Rb2SiTe2S in P-1, no. 2 / r2SCAN+rVV10 / Bader volume averaged over Rb sites 30.7 Å³ / Bader volume averaged over Si sites 11.7 Å³ / Bader volume averaged over Te sites 56.1 Å³ / Bader volume averaged over S sites 37.4 Å³
C14H8N2O4 in Pc, no. 7 / r2SCAN+rVV10 / electron band mass 12.00 m_0
TiCs2OF4 in Cmcm, no. 63 / r2SCAN shifted to the HSE06 gap / photon energy at which the direct absorption coefficient reaches 1 μm⁻¹ 6.61 eV / calculated onset energy in excess of the band gap E_g 0.08 eV / photon energy at which the direct absorption coefficient reaches 10 μm⁻¹ 7.59 eV / α at 589 nm (direct transitions only) 0.00 per μm / ideal solar conversion efficiency of a 0.5 micron thick PV cell without phonon-assisted absorption 0.0 %
C12H8Cl2CoN4S2 in P-1 / r2SCAN+rVV10 / effective hole mass m_h parallel to [1−10] 1.2 m_0
Sc6RuIr5 in Cmmm / r2SCAN / DOS at the Fermi level 0.22 per eV per atom
RhPdO2 delafossite / r2SCAN / DOS at the Fermi level 0.15 per eV per atom
RhRuBa2Ge2 in P-4m2, no. 115 / r2SCAN+rVV10 (remark: metallic, and in good metals electrons carry most of the heat) / bulk/shear modulus ratio 1.41 / longitudinal speed of sound 2.98 km/s / shear-wave speed c_s 1.80 km/s / average sound velocity 1.99 km/s / Debye characteristic temperature 200 K / lower limit of lattice thermal conductivity 0.42 W m-1 K-1
NbCs2F7 in C2/c, no. 15 / r2SCAN / number of electrons in occupied 5p states per Cs atom 6.0 / occupied Cs 5p band center relative to the valence band maximum -4.52 eV / number of electrons in occupied 4d states per Nb atom 2.1 / occupied Nb 4d band center relative to the valence band maximum -3.40 eV / number of electrons in occupied 2p states per F atom 5.6 / occupied F 2p band center relative to the valence band maximum -1.68 eV
ScCm(BO3)2 in R-3, no. 148 / r2SCAN shifted to the HSE06 gap / n(E ⊥ c) at 589 nm 1.87 / RI at 589 nm (along c) 1.81
CoSO4 in Pmn2_1, no. 31 / r2SCAN+U shifted to the HSE06 gap / photon energy at which the direct absorption coefficient reaches 1 μm⁻¹ 5.07 eV / calculated onset energy in excess of the band gap E_g 0.36 eV / photon energy at which the direct absorption coefficient reaches 10 μm⁻¹ 5.65 eV / α at 589 nm (direct transitions only) 0.00 per μm / ideal solar conversion efficiency of a 0.5 micron thick PV cell without phonon-assisted absorption 0.0 %
Ni2Ta2GeSi in Pmc2_1, no. 26 / r2SCAN / single-crystal elastic constant C11 327 GPa / single-crystal elastic constant C12 195 GPa / single-crystal elastic constant C13 184 GPa / single-crystal elastic constant C22 349 GPa / single-crystal elastic constant C23 125 GPa / single-crystal elastic constant C33 364 GPa
ThRu2P2 in Pnma / r2SCAN / Bader volume averaged over Th sites 19.9 Å³ / Bader volume averaged over Ru sites 16.0 Å³ / Bader volume averaged over P sites 15.1 Å³
Na3CrP2O8 in C2/m, no. 12 / r2SCAN+U / V/N 11.1 Å³ per atom
SrRbPS4 in P2_1/m, no. 11 / r2SCAN+rVV10 / first-neighbor distance r(P–S) 2.03 Å / first-neighbor distance r(Sr–S) 2.97 Å / first-neighbor distance r(Rb–S) 3.41 Å
CeLaRb2O4 in P2/m, no. 10 / r2SCAN+U / number of electrons in occupied 5d states per Ce atom 1.2 / occupied Ce 5d band center relative to the valence band maximum -4.18 eV / number of electrons in occupied 4f states per Ce atom 1.2 / occupied Ce 4f band center relative to the valence band maximum -0.41 eV / number of electrons in occupied 2p states per O atom 4.9 / occupied O 2p band center relative to the valence band maximum -3.71 eV
MgAl(HPO4)(PO4)·2H2O in P2_1, no. 4 / r2SCAN / m_h* along b 7.2 m_0 / hole effective mass m_h* at 2° from [100] 23 m_0
La2AsS in P4/mmm / r2SCAN+rVV10 / number of electrons in occupied 5d states per La atom 2.0 / number of electrons in occupied 4f states per La atom 0.2 / lanthanum 4f band centre (filled states only, Fermi level at zero) -2.34 eV / number of electrons in occupied 4s states per As atom 1.4 / arsenic 4s band centre (filled states only, Fermi level at zero) -10.53 eV / number of electrons in occupied 4p states per As atom 3.7
Ni3Al in Pmmn / r2SCAN / formation enthalpy -0.38 eV per atom [observed: Ni3Al (L1_2, Pm-3m): formation enthalpy -36.6 kcal/mol]
Sc2Ac2Si2C in I4/mmm, no. 139 / HSE06 / calculated band-gap energy 0.00 eV
RuNd2NaO6 in P2_1/c, no. 14 / HSE06 (remark: 4f levels left out) / calculated band-gap energy 2.77 eV
GdNi2 in Fd-3m / r2SCAN / real part of the dielectric function at 633 nm -4.8 / imaginary part of the relative permittivity at 633 nm 25
C8H13NO6 in P2_1, no. 4 / HSE06 / calculated direct gap E_g^dir 4.42 eV / calculated E_g^SOC 4.34 eV
ZrTeS in P6_3mc, no. 186 / r2SCAN+rVV10 / onset of interband transitions 0.47 eV / solar absorptance of an opaque sample 59 % / fraction of daylight transmitted by a 10-nm-thick film 51 % / hyperbolic spectral bandwidth Δ(ħω) 0.00 eV / absorptive part ε_2 of the interband dielectric function averaged from 800 to 2500 nm 10
IrY4SeS2 in P2/m, no. 10 / r2SCAN / first-neighbor distance r(Y–Ir) 2.76 Å / first-neighbor distance r(Y–S) 2.79 Å / first-neighbor distance r(Y–Se) 2.89 Å